First-principles data

SbO2 (I41/amd) by HSE12 => calculated energy band gap 0.0 eV [measured: SbO2 (phase not stated): optical gap = 2.95 eV (UV spectroscopy)]
lutetium oxyfluoride (No. 166), using the DyOF cell parameters by DFT-r2SCAN => C33 138.7 GPa, C44 76.90 GPa, polycrystalline Poisson's ratio ν (Hill average) 0.278, speed of sound (longitudinal, polycrystalline) 4.584 km s⁻¹, transverse sound velocity v_t of the polycrystalline aggregate 2.542 km s⁻¹, θ_D^el 356.2 K
Ag4Hg5Al (P4/mmm) by DFT-r2SCAN => volume per atom 20 Å³/atom
HfAu4 (I4/mmm) by SevenNet-l3i5 (machine-learned potential) => volume per atom 19 Å³/atom
TaWCo6 (No. 25), ε_biax = +2% in the (001) plane by DFT-PBEsol => d_max from W to its first coordination shell 2.595 Å, out-of-plane strain ε_⊥ for the (001) orientation -1.597 %
Rb3KCu2Sb2 (Pm) by PET-MAD-S 1.6+D3(BJ) (machine-learned potential) (remark: doubtful: it relaxed to a cell whose proportions differ from the given one's by over 8%) => B_0 19 GPa
B11 TiAu (P4/nmm), +1.5% biaxial strain in the (110) plane by DFT-PBEsol => D(E) averaged from about 0.2 eV below to about 0.2 eV above E_F 0.525 states/eV per atom, Fermi-surface average of v_F 3.995 10⁵ m/s, energy difference ΔE with respect to the unstrained lattice 6.900 meV/atom, average in-plane stress (σ_xx + σ_yy)/2 (tensile > 0) 4.520 GPa
NiPd5Si3 (No. 119) by SevenNet-l3i5 (machine-learned potential) => volume per atom 15 Å³/atom
InGa3Al2As2Sb4 (No. 1), ordered, space group P1, 50% unlike pairs by DFT-HSE06 => volume per atom 28 Å³/atom
Rb2O (Fm-3m), on the lattice of K2O by DFT-r2SCAN => B_0 60 GPa
KBaSb (No. 189) by AM05 => lowest ω_opt(Γ) (< 0 if imaginary) 45.93 1/cm
AlB3N4 (No. 38) by HSE06+BSE => E_b (lowest direct exciton) 0.409 eV, refractive index at 589 nm including excitonic effects 2.128